Simulation summary

Within PBEsol, O8Si3Sn (Imm2, No. 44) is found to have a formation energy per atom of -2.45 eV per atom.
Within r2SCAN+rVV10, TaTe2 (P6_3/mmc, No. 194) (remark: doubtful: it includes the strain energy of another functional's geometry) is found to have a formation energy per atom of -0.37 eV per atom.
Within PBEsol+D3(BJ), Cd5Se4Te (I-4m2, No. 119) is found to have a formation energy per atom of -0.43 eV per atom.
Cd2SeTe (P-4m2) was studied in PBE, where its formation energy per atom equals -0.53 eV per atom.
PdNi6AuIn4 (Pmm2) was studied in r2SCAN, where its formation energy per atom equals -0.06 eV per atom.
Within PBE, TiTaC2 (P4/mmm) is found to have a formation energy per atom of -0.83 eV per atom.
Within PET-OMat-S (machine-learned potential), Ba2TiVS6 (P-3m1) is found to have a formation energy per atom of -1.51 eV per atom.
Mg2Cd3O5 (Imm2) was studied in MACE-MPA-0 (machine-learned potential), where its formation energy per atom equals -1.77 eV per atom.
Co2NiP2Rh (P-62m, No. 189) was studied in SevenNet-l3i5 (machine-learned potential), where its formation energy per atom equals -0.51 eV per atom.
Within SevenNet-0 (machine-learned potential), AlLiO6Pb2 (Pmm2, No. 25) is found to have a formation energy per atom of -1.33 eV per atom.
CdCl2F2K2 (P4/mmm, No. 123) was studied in r2SCAN (remark: doubtful: it includes the strain energy of another functional's geometry), where its formation energy per atom equals -2.32 eV per atom.
FeNbO6Sn2 (Pmm2, No. 25) was studied in PBE, where its formation energy per atom equals -1.71 eV per atom.
Co15Sm2Zn2 (R-3m, No. 166) was studied in PBE, where its formation energy per atom equals -0.07 eV per atom.
Within PBE+D4, CdZn4S5 (I-4m2) (remark: doubtful: it includes the strain energy of another functional's geometry) is found to have a formation energy per atom of -0.85 eV per atom.
CSiTaV (R3m, No. 160) was studied in PBEsol, where its formation energy per atom equals -0.47 eV per atom.
Within r2SCAN, Cd3MgTe5Zn (Cm, No. 8) is found to have a formation energy per atom of -0.66 eV per atom.
Within PBE+U, Co3Gd2Zn9 (Cmcm, No. 63) is found to have a formation energy per atom of -0.17 eV per atom.
Fe4SrZr (F-43m, No. 216) (ferromagnetic configuration) was studied in PBE, where its formation energy per atom equals 0.25 eV per atom.
Within SevenNet-l3i5 (machine-learned potential), SiSn (P6_3/mmc, No. 194) is found to have a formation energy per atom of 0.43 eV per atom.
Within LDA, AlGeO6Si (P2, No. 3) is found to have a formation energy per atom of -2.42 eV per atom.
Within r2SCAN, CSiTi2 (Pmmn, No. 59) is found to have a formation energy per atom of -0.65 eV per atom.
Ga3N6Sc2Y (P3m1, No. 156) was studied in LDA (remark: doubtful: it includes the strain energy of another functional's geometry), where its formation energy per atom equals -1.27 eV per atom.
Within PET-MAD-S 1.6 (machine-learned potential), SnSi5Ge6 (P3m1) is found to have a formation energy per atom of 0.06 eV per atom.
NiAs-type CoSb was studied in PBEsol, where its formation energy per atom equals -0.22 eV per atom. Experimentally, CoSb (P63/mmc) has a formation enthalpy of -41.8 kJ/mol (γ).
Within PET-OMAD-S (machine-learned potential), Si2TaZr (Pmmm, No. 47) is found to have a formation energy per atom of -0.43 eV per atom.
CsF2Na (P4/mmm, No. 123) was studied in PBE, where its formation energy per atom equals -2.46 eV per atom.
Within WC, F6LuSc (P-3m1, No. 164) is found to have a formation energy per atom of -4.04 eV per atom.
Within MACE-MPA-0 (machine-learned potential), BrI5SiTl2 (I4mm, No. 107) is found to have a formation energy per atom of -0.60 eV per atom.
O9ReW2 (P-3m1, No. 164) was studied in PBEsol, where its formation energy per atom equals -2.01 eV per atom.
Within SevenNet-l3i5 (machine-learned potential), HfS2 (Fm-3m) is found to have a formation energy per atom of -1.31 eV per atom.
HfO8Ti2V (Cmm2, No. 35) was studied in PBE, where its formation energy per atom equals -2.90 eV per atom.
Within LDA, AlBa2O6Os (Fm-3m, No. 225) (remark: not the ground state; doubtful: it includes the strain energy of another functional's geometry) is found to have a formation energy per atom of -2.64 eV per atom.